Calculated properties

At the GGA-PBEsol level, Be3Te4Zn (space group P-43m, cubic) shows a volume of 23.5 Å³/atom. According to BEEF-vdW, a neutral vacant palladium site in AuP8Pd3 (space group R-3, rhombohedral) (relative to the pure elements, supercell of 24 atoms) (remark: doubtful: it includes the strain energy of another functional's geometry) has a formation energy of 3.47 eV. At the GGA-PBEsol level, the (100) surface plane of InPRh2 (space group Pmmn, orthorhombic) (7.1 Å thick film) shows a work function of 4.70 eV. At the r²SCAN+D3(BJ)-ATM level, the (110) surface plane of PdPt2 (space group I4/mmm, tetragonal) (7.8 Å thick film) shows a density of states within about 0.2 eV of the Fermi level of 1.660 states/eV per atom. At the GGA-PBEsol level, the (001) surface plane of AgBaBiS3 (space group P2_1/m, monoclinic) (8.8 Å thick film) shows an electron affinity of 3.55 eV. At the r²SCAN level, the (101) surface plane of silver tetrabromomercurate (Ag2HgBr4) (space group I-42m, tetragonal) (5.4 Å thick film) shows a mean distance to the nearest neighbour of 2.544 Å, a distance between the film's outermost nuclei of 4.232 Å and a shortest distance between two atoms of 2.501 Å. According to r²SCAN, the (10-10) surface plane of CrFe3Sb4 (space group P-3m1, trigonal) (10.2 Å thick film) (remark: doubtful) has a work function of 4.63 eV. At the HSE06+D3(BJ) level, a nanosheet of Te6V2Zr (space group C2/m, monoclinic) (1-layer-thick film) (remark: doubtful: it includes the strain energy of another functional's geometry) shows a formation energy of -0.46 eV/atom. According to PBEsol+DMFT, zinc replacing cobalt in CoFeGaRu (space group F-43m, cubic) (12.5% Zn substitution) has a largest lasting moment of a d shell in the paramagnet of 2.652 μB and a largest instantaneous moment of a d shell of 2.849 μB. According to rev-vdW-DF2, a nanosheet of MoS8W3 (space group Pm, monoclinic) (1-layer-thick film) has a hole mass (harmonic mean over directions) of 0.463 m_e. At the PET-OMat-S (machine-learned potential) level, a neutral vacant iron site in FeMn7 (space group Fm-3m, cubic) (32-atom supercell, Mn-rich conditions) shows a formation energy of 2.41 eV. At the r²SCAN level, C6NbTa2Ti5 (space group Amm2, orthorhombic) shows a density of 7.728 g/cm³, a mean distance to the nearest neighbour of 2.123 Å, a lattice constant a of 4.366 Å, a lattice constant b of 8.765 Å, a lattice constant c of 8.603 Å and a mean distance from Ti to its 5 nearest neighbours of 2.159 Å. At the r²SCAN level, Cr substituting for In (6-fold site) in Pt2In3 (space group P-3m1) (1 in 18) (remark: doubtful: it includes the strain energy of another functional's geometry) shows a substitution energy of 0.66 eV. According to GGA-PBEsol, Ga3Ge2PtSr3 (space group P-62m, hexagonal) has a lowest optical phonon at the zone centre (negative if imaginary) of 71.84 cm⁻¹. At the r²SCAN level, bismuth replacing phosphorus (next to 6 Nb) in As3Nb5P5Ta3 (space group P1, triclinic) (1 in every 10 substituted) shows a substitution energy of 3.85 eV. At the rVV10 level, Bi2CaS4 (space group R-3m, rhombohedral) shows a calculated band gap of 1.01 eV. At the GGA-PBEsol level, the (010) surface of Zr2Mo3Ge4 (space group P21/c) (10.2 Å film) shows a density of states within about 0.2 eV of the Fermi level of 0.639 states/eV per atom. According to mBEEF, In4O9PZn4 (space group R3m, rhombohedral) (mid pair) has a net spin moment of the cell of 2 μB and a largest spin moment on one atom of 0.346 μB. At the GGA-PBEsol level, PS2Sc4Si (space group I-4m2, tetragonal) shows an elastic constant C33 of 230.1 GPa, an elastic constant C44 of 48.43 GPa, a Poisson's ratio (Hill average) of 0.227, a longitudinal speed of sound in a polycrystal of 7.336 km/s, a transverse speed of sound in a polycrystal of 4.360 km/s and an elastic Debye temperature of 548.6 K. At the HSE level, a neutral vacant yttrium site in AuBa2O6Y (space group Fm-3m, cubic) (simulation box of 40 atoms) shows a calculated widest gap near the Fermi level of 1.644 eV, a calculated gap between filled and empty levels of 1.180 eV, a net spin moment of the cell of 3 μB and a largest spin moment on one atom of 0.362 μB. According to HSE, germanium replacing tin in stannite-type copper cobalt tin selenide (1 in every 4 substituted) has a calculated widest gap near the Fermi level of 1.210 eV, a calculated gap between filled and empty levels of 1.210 eV, a net spin moment of the cell of 0.000 μB and a largest spin moment on one atom of 2.580 μB. At the r²SCAN+rVV10 level, zinc replacing gallium in GaSi2Y2 (space group P4/mbm, tetragonal) (1 in every 6 substituted) shows a substitution energy of 0.04 eV. At the PET-OMat-S (machine-learned potential) level, potassium replacing bismuth (site 2 of 2) in rhombohedral barium bismuthate (1 in every 8 substituted) shows a substitution energy of 1.43 eV. According to GGA-PBEsol, copper replacing cobalt in AgAl2Co (space group I-4m2, tetragonal) (1 in every 9 substituted) has a substitution energy of 0.19 eV.